DFT results

Formula	Case	Theory	Remark	Highest harmonic wavenumber of H [cm-1]	Bader charge of H [e]
hydrogen interstitial (H_i) in amorphous In-Zn oxide with In:Zn = 1:1	one H–Zn bond (1.68 Å) and one H–In bond (1.79 Å), first O neighbour of H at 2.44 Å, defect in the -1 charge state	r2SCAN	a learned potential made the glass; this method's wavenumbers just missed their lab check	1893	-0.43
an O vacancy holding one H in amorphous InGaZnO4 (cooled at 3 K/ps)	charge -1, with H bonded to Zn at 1.62 Å, In at 2.11 Å, and 2.48 Å from the nearest O	r2SCAN	a learned potential made the glass; this method's wavenumbers just missed their lab check	1558	-0.44
hydrogen interstitial (H_i) in amorphous Ga-Zn oxide with Ga:Zn = 1:2	q = -1, d(H–Zn) = 1.58 Å, 1.75 Å, d_min(H···O) = 2.56 Å	r2SCAN	a learned potential made the glass; this method's wavenumbers just missed their lab check	1753	-0.40
H_O (one H on an O site) in amorphous In-Sn-Zn oxide with In:Sn:Zn = 1:1:1	one H–Zn bond (1.65 Å) and one H–In bond (1.96 Å), first O neighbour of H at 2.68 Å, defect in the -1 charge state	r2SCAN	a learned potential made the glass; this method's wavenumbers just missed their lab check	1511	-0.46
V_O+H complex in a-InGaO with In:Ga = 1:2	Ga–H configuration (1.54 Å), 2.57 Å between H and the closest O, charge state q = -1	r2SCAN	a learned potential made the glass; this method's wavenumbers just missed their lab check	1993	-0.39
V_O+H complex in a-GaZnO with Ga:Zn = 5:1	Ga–H configuration (1.54 Å), 2.40 Å between H and the closest O, charge state q = -1	r2SCAN	a learned potential made the glass; this method's wavenumbers just missed their lab check	2022	-0.40
H_O (one H on an O site) in amorphous In-Ga-Zn oxide with In:Ga:Zn = 1:3:6	one H–Ga bond (1.59 Å) and one H–Zn bond (2.05 Å), first O neighbour of H at 2.51 Å, defect in the +1 charge state	r2SCAN	a learned potential made the glass; this method's wavenumbers just missed their lab check	1786	-0.45
hydrogen interstitial (H_i) in amorphous Ga-Zn oxide with Ga:Zn = 1:5	q = -1, d(H–Zn) = 1.70 Å, 1.76 Å, d_min(H···O) = 2.80 Å	r2SCAN	a learned potential made the glass; this method's wavenumbers just missed their lab check	1513	-0.46
V_O+H complex in a-InZnO with In:Zn = 1:5	q = -1, d(H–Zn) = 1.71 Å, 1.76 Å, d_min(H···O) = 2.90 Å	r2SCAN	a learned potential made the glass; this method's wavenumbers just missed their lab check	1343	-0.47
H_i in amorphous In2O3	q = -1, d(H–In) = 1.90 Å, 2.04 Å, d_min(H···O) = 2.57 Å	r2SCAN	a learned potential made the glass; this method's wavenumbers just missed their lab check	1387	-0.47
interstitial hydrogen in amorphous indium gallium zinc oxide (In:Ga:Zn = 5:1:3)	q = -1, d(H–In) = 1.88 Å, 1.91 Å, d_min(H···O) = 2.29 Å	r2SCAN	a learned potential made the glass; this method's wavenumbers just missed their lab check	1426	-0.43
hydrogen interstitial (H_i) in amorphous In-Ga oxide with In:Ga = 1:5	q = -1, d(H–Ga) = 1.58 Å, 2.11 Å, d_min(H···O) = 2.34 Å	r2SCAN	a learned potential made the glass; this method's wavenumbers just missed their lab check	1892	-0.47
interstitial H in amorphous Ga-Zn oxide (Ga:Zn = 1:1)	charge -1, with H bonded to Ga at 1.55 Å, Zn at 2.11 Å, and 2.28 Å from the nearest O	r2SCAN	a learned potential made the glass; this method's wavenumbers just missed their lab check	2021	-0.41
H_O (one H on an O site) in amorphous In-Ga-Zn oxide with In:Ga:Zn = 3:2:1	q = -1, d(H–Ga) = 1.59 Å, 1.96 Å, d_min(H···O) = 2.49 Å	r2SCAN	a learned potential made the glass; this method's wavenumbers just missed their lab check	1736	-0.48
H_O (one H on an O site) in amorphous In-Ga-Zn oxide with In:Ga:Zn = 2:1:2	q = -1, d(H–Ga) = 1.71 Å, 1.87 Å, d_min(H···O) = 2.45 Å	r2SCAN	a learned potential made the glass; this method's wavenumbers just missed their lab check	1473	-0.49
H_O (one H on an O site) in amorphous In-Ga-Zn oxide with In:Ga:Zn = 3:1:1	one H–In bond (1.75 Å) and one H–Zn bond (1.99 Å), first O neighbour of H at 2.41 Å, defect in the -1 charge state	r2SCAN	a learned potential made the glass; this method's wavenumbers just missed their lab check	1712	-0.41
substitutional hydrogen on an oxygen site (H_O) in amorphous Ga2O3	Ga–H configuration (1.56 Å), 2.52 Å between H and the closest O, charge state q = -1	r2SCAN	a learned potential made the glass; this method's wavenumbers just missed their lab check	1893	-0.41
interstitial hydrogen in amorphous indium gallium zinc oxide (In:Ga:Zn = 2:1:3)	q = -1, d(H–Zn) = 1.63 Å, 1.66 Å, d_min(H···O) = 2.44 Å	r2SCAN	a learned potential made the glass; this method's wavenumbers just missed their lab check	1693	-0.41
H_O (one H on an O site) in amorphous In-Ga-Zn oxide with In:Ga:Zn = 1:3:2	one H–Ga bond (1.72 Å) and one H–Zn bond (1.77 Å), first O neighbour of H at 2.84 Å, defect in the +1 charge state	r2SCAN	a learned potential made the glass; this method's wavenumbers just missed their lab check	1402	-0.46
hydrogen interstitial (H_i) in amorphous In-Zn oxide with In:Zn = 2:1	q = -1, d(H–In) = 1.82 Å, 2.10 Å, d_min(H···O) = 2.42 Å	r2SCAN	a learned potential made the glass; this method's wavenumbers just missed their lab check	1505	-0.44
H_O (one H on an O site) in amorphous In-Ga-Zn oxide with In:Ga:Zn = 5:1:6	one H–Ga bond (1.82 Å) and one H–In bond (1.88 Å), first O neighbour of H at 2.58 Å, defect in the -1 charge state	r2SCAN	a learned potential made the glass; this method's wavenumbers just missed their lab check	1349	-0.46
H_O (one H on an O site) in amorphous In-Ga-Zn oxide with In:Ga:Zn = 1:2:1	one H–Ga bond (1.59 Å) and one H–In bond (1.95 Å), first O neighbour of H at 2.66 Å, defect in the -1 charge state	r2SCAN	a learned potential made the glass; this method's wavenumbers just missed their lab check	1854	-0.45
H_O (one H on an O site) in amorphous In-Sn-Zn oxide with In:Sn:Zn = 3:1:2	one H–Zn bond (1.65 Å) and one H–In bond (2.01 Å), first O neighbour of H at 2.58 Å, defect in the -1 charge state	r2SCAN	a learned potential made the glass; this method's wavenumbers just missed their lab check	1453	-0.46
interstitial hydrogen in amorphous indium gallium zinc oxide (In:Ga:Zn = 2:2:1)	charge -1, with H bonded to In at 1.98 Å, Ga at 2.11 Å, In at 2.17 Å, and 2.36 Å from the nearest O	r2SCAN	a learned potential made the glass; this method's wavenumbers just missed their lab check	1074	-0.50
an O vacancy holding one H in amorphous In-Zn oxide (In:Zn = 1:2)	charge +1, with H bonded to Zn at 1.67 Å, Zn at 1.83 Å, and 2.87 Å from the nearest O	r2SCAN	a learned potential made the glass; this method's wavenumbers just missed their lab check	1372	-0.44
an O vacancy holding one H in amorphous Ga-Zn oxide (Ga:Zn = 2:1)	charge +1, with H bonded to Ga at 1.79 Å, Ga at 1.79 Å, and 2.49 Å from the nearest O	r2SCAN	a learned potential made the glass; this method's wavenumbers just missed their lab check	1237	-0.48
interstitial hydrogen in amorphous indium gallium zinc oxide (In:Ga:Zn = 2:1:1)	one H–Zn bond (1.64 Å) and one H–In bond (1.83 Å), first O neighbour of H at 2.67 Å, defect in the -1 charge state	r2SCAN	a learned potential made the glass; this method's wavenumbers just missed their lab check	1794	-0.43
H_O (one H on an O site) in amorphous In-Ga-Zn oxide with In:Ga:Zn = 4:1:1	charge state +1, H–In bond lengths 2.02, 2.14 and 2.30 Å, nearest H–O distance 2.47 Å	r2SCAN	a learned potential made the glass; this method's wavenumbers just missed their lab check	1080	-0.51
hydrogen interstitial (H_i) in amorphous In-Ga oxide with In:Ga = 3:1	one H–In bond (1.79 Å) and one H–Ga bond (2.09 Å), first O neighbour of H at 2.38 Å, defect in the -1 charge state	r2SCAN	a learned potential made the glass; this method's wavenumbers just missed their lab check	1510	-0.42
hydrogen interstitial (H_i) in amorphous In-Ga oxide with In:Ga = 2:1	q = -1, d(H–In) = 1.85 Å, 1.94 Å, d_min(H···O) = 2.44 Å	r2SCAN	a learned potential made the glass; this method's wavenumbers just missed their lab check	1601	-0.45
interstitial hydrogen in amorphous indium gallium zinc oxide (In:Ga:Zn = 4:2:3)	q = -1, d(H–In) = 1.74 Å, 2.38 Å, d_min(H···O) = 2.38 Å	r2SCAN	a learned potential made the glass; this method's wavenumbers just missed their lab check	1725	-0.39